Calculated properties

zinc blende GaAs, arsenic-on-gallium antisite defect neighboring a sulfur-for-arsenic substitution (As$_{\mathrm{Ga}}$–S$_{\mathrm{As}}$) by HSE06 → binding energy of the complex (p-type limit, E$_F$ = E$_v$, isolated defects minus complex) -0.42 eV, binding energy of the complex (E$_F$ = E$_v$ + E$_g$/2, isolated defects minus complex) 0.75 eV, binding energy of the complex (n-type limit, E$_F$ = E$_c$, isolated defects minus complex) 0.93 eV, binding energy of the complex (neutral defects, isolated defects minus complex) 0.93 eV
wurtzite BeO, lithium-for-beryllium substitution neighboring an interstitial hydrogen atom (Li$_{\mathrm{Be}}$–H$_{\mathrm{i}}$) by HSE06 → binding energy of the complex ((Li$_{\mathrm{Be}}$–H$_{\mathrm{i}}$)$^{•}$ formed from Li$_{\mathrm{Be}}^{×}$ + H$_{\mathrm{i}}^{•}$, isolated defects minus complex) 0.41 eV, binding energy of the complex ((Li$_{\mathrm{Be}}$–H$_{\mathrm{i}}$)$^{×}$ formed from Li$_{\mathrm{Be}}$′ + H$_{\mathrm{i}}^{•}$, isolated defects minus complex) 1.16 eV, binding energy of the complex ((Li$_{\mathrm{Be}}$–H$_{\mathrm{i}}$)′′ formed from Li$_{\mathrm{Be}}$′ + H$_{\mathrm{i}}$′, isolated defects minus complex) -0.44 eV